Computed values

Si(001)–SiO2 interface subjected to a biaxial compression of 1.5%, Si atom (bonded to 3 O at 1.62 to 1.64 Å and 1 Si at 2.39 Å; 1.5 Å from the defect's centre; 1.3 Å into the amorphous SiO2 from the interface) at an O vacancy (charge 0; 2.7 Å into the amorphous SiO2 from the interface) in a stack by PBEsol ΔSCF on HSE06 geometries (remark: atoms' shifts narrowly missed their lab check; one small model of the interface; the frozen core made Si's shifts 12% too large in test molecules) -> core-level Si 2p binding-energy shift (relative to the same atom without the defect) -0.58 eV, initial-state part of the Si 2p shift (relative to the same atom without the defect) -0.17 eV, final-state (screening) part of the Si 2p shift (relative to the same atom without the defect) -0.41 eV
4H-SiC(11-20)/SiO2 interface structure, Si atom (bonded to 2 O at 1.64 to 1.77 Å and 2 C at 1.86 to 1.88 Å; 3.2 Å from the defect's centre; 0.7 Å into the 4H-SiC from the interface) at a Si vacancy (charge +2; 0.7 Å into the 4H-SiC from the interface) in a stack by HSE06 ΔSCF (remark: atoms' shifts narrowly missed their lab check; one small model of the interface; includes a wider rearrangement of the stack; atoms move off their sites; the frozen core made Si's shifts 12% too large in test molecules) -> core-level Si 2p binding-energy shift (relative to the same atom without the defect) 2.14 eV
HfO2/SiO2 dielectric stack on the (001) surface of Si0.75Ge0.25 constrained in plane to the Si lattice constant, Si atom (bonded to 1 F at 1.63 Å, 1 O at 1.65 Å, 1 Si at 2.35 Å and 1 Ge at 2.43 Å; bonded to the added F; 0.3 Å into the Si0.75Ge0.25 from the Si0.75Ge0.25/SiO2 interface at the channel's upper face) at an O vacancy with added 2 F (charge 0; 0.2 Å into the Si0.75Ge0.25 from the Si0.75Ge0.25/SiO2 interface at the channel's upper face) in a stack by HSE06 ΔSCF (remark: atoms' shifts narrowly missed their lab check; one small model of the interface; the alloy is an ordered stand-in; the frozen core made Si's shifts 12% too large in test molecules) -> core-level Si 2p binding-energy shift (relative to the mean line inside the Si0.75Ge0.25 without the defect) 2.23 eV